As2 K2 Ti1 (#72), substitutional In impurity at the Ti site, 1 out of 6 by r2SCAN -> a-axis lattice constant 7.287 Å, lattice parameter b 13.42 Å, c-axis length 6.468 Å, average of the 4 shortest interatomic distances from the doping site 2.664 Å, ΔV_atom/V_atom 0.678 %
Al1 As8 B1 Ga6 (#6), neutral H in an interstitial position, 32-atom simulation cell by PBEsol (remark: doubtful) -> net magnetic moment of the simulation cell (spin only) 0.333 μB, largest on-site spin moment 0.067 μB
Pd3Ni3Ag2AuIn6 (R3) by HISS -> V/N 18 Å³ per atom
Fe1 Ru1 Zn6 (#63) by LDA (remark: not the ground state) -> theoretical band gap E_g 0.0 eV
Ag1 Au1 Hg1 O4 (#2) by r2SCAN -> average bond length from Au to its 4 closest atoms 1.999 Å
Ir2 Pt1(100) surface (#139), 9.6 Å slab by r2SCAN+SOC -> density of states N(E) averaged over approximately E_F ± 0.2 eV 1.256 states/eV per atom
Mn5Si3-type Y5Si3, substitutional La impurity at the Y site (8-fold site), 1 out of 20 by r2SCAN -> a-axis lattice constant 8.482 Å, c-axis length 6.436 Å, average of the 8 shortest interatomic distances from the doping site 3.166 Å, ΔV_atom/V_atom 1.188 %
Mn1 Na2 O4 Sn1 (#10) by PBEsol+DMFT -> largest persistent d-electron local moment in the paramagnet 4.841 μB, maximum instantaneous local moment of a d shell 4.857 μB
Au2 Pd1 (#166) by PET-MAD-S 1.6 (machine-learned potential) -> formation enthalpy 0.0 eV/atom
Au4 Mg1 Ti1 (#123) by PBEsol -> formation enthalpy -0.5 eV/atom
PtNi2Cu5 (Pbam), Co substituting for Ni, 1 in 8 by PBEsol -> substitution energy 0.6 eV
Ba1 Rh6 Sr1 Zn4 (#191) by r2SCAN -> formation enthalpy -0.4 eV/atom
Co1 Pt1(001) surface (#129), 14.4 Å slab by HSE12s (remark: doubtful: the cells may be in different spin or electronic states, so their differences needn't come from the stated change) -> density of states N(E) averaged over approximately E_F ± 0.2 eV 0.302 states/eV per atom, spin polarization ratio near the Fermi energy -15.21 %, largest on-site spin moment 2.398 μB
Cs3 H5 Pt1 (#127), substitutional Rb impurity at the Cs site (14-fold site), 1 out of 12 by HSE06 -> a-axis lattice constant 8.224 Å, c-axis length 6.230 Å, average of the 2 shortest interatomic distances from the doping site 2.978 Å, ΔV_atom/V_atom -0.666 %
C2 Hf2 Ti1(100) surface (#12), 9.5 Å slab by vdW-DF3-opt1 -> density of states N(E) averaged over approximately E_F ± 0.2 eV 0.644 states/eV per atom
Mg7Zn2Al2 (C2/m), (100) surface, 10.6 Å film by HSE06 -> density of states N(E) averaged over approximately E_F ± 0.2 eV 0.307 states/eV per atom
Sr2Te5Se (Cmm2) by PBEsol -> formation enthalpy -0.8 eV/atom
Ni1 Si2 Zr1 (#63), substitutional Co impurity at the Ni site, 1 out of 8 by BLYP -> density of states N(E) averaged over approximately E_F ± 0.4 eV 0.266 states/eV per atom
MgHg3Te4 (R3m), (11-20) surface, 6.9 Å film by HSEsol -> theoretical E_g^dir 1.649 eV
La4RuAu3 (Pmm2) by r2SCAN -> D_calc 9.696 g/cm³, mean nearest-neighbour (NN) spacing 2.918 Å, a-axis lattice constant 4.069 Å, lattice parameter b 4.791 Å, c-axis length 10.96 Å, average bond length from Au to its 2 closest atoms 3.074 Å
TaSn2 (P6222), (0001) surface, 9.8 Å film by MACE-MPA-0 (machine-learned potential) -> surface energy σ 0.9 J m-2
Au3 Cu2 In3 Pd1(10-10) surface (#189), 19.8 Å slab by vdW-DF3-opt1 (remark: doubtful: it includes the strain energy of another functional's geometry) -> surface energy σ 1.1 J m-2
CsCl-type RuSi (Pm-3m), Pt substituting for Ru, 1 in 16 by r2SCAN+D3(BJ)-ATM+SOC (remark: doubtful) -> density of states N(E) averaged over approximately E_F ± 0.4 eV 0.309 states/eV per atom
Cu3 Zr1(0001) surface (#194), 8.4 Å slab by PBEsol -> density of states N(E) averaged over approximately E_F ± 0.2 eV 0.808 states/eV per atom